DFT results

(110)-oriented MnRbFrF$_6$ surface in F$\bar{4}$3m, film 12.5 angstroms in thickness by hybrid DFT (HSE06) → E$_{vac}$ − E$_{CBM}$ 3.7 eV
AlFe$_2$Hf in P4/mmm, neutral Fe antisite on the Hf site (FeHf), supercell size: 32 atoms, reference: pure elements by SevenNet-0 (machine-learned potential) → energy of formation 1.0 eV
Au2Cu in Pnma by WC → density of states within about 0.4 eV of the Fermi energy 0.296 states/eV per atom
AgRuF$_6$ in R$\bar{3}$ by TASK → largest local spin magnetic moment μ$_{spin}$ 2.211 Bohr magnetons